transition-state theory on HSE06-D3(BJ)//r²SCAN+rVV10 predicts that the reaction O-H* + Hf(NMe2)4 → O-Hf(NMe2)3* + HNMe2 (Hf(NMe2)4 = tetrakis(dimethylamido)hafnium) at a full inhibitor layer of 1-hexyne (bound by BuCCH + OH* → C6H9* + H2O; 5.0 per nm²) on amorphous HfO₂ with 6.7 OH per 100 Å² of surface (1.19 nm² cell, gas at 10 Pa) (remark: not checked against measurements; from a constrained structure, not a true saddle; one patch of a glass that a learned potential made; the final products' energy is unknown; with estimated vibrations) has a log10(r_net / s⁻¹) per site at 150 °C, competing reactions neglected of -65.5, a log10(r_net / s⁻¹) per site at 250 °C, competing reactions neglected of -54.0 and a log10(r_net / s⁻¹) per site at 350 °C, competing reactions neglected of -46.2.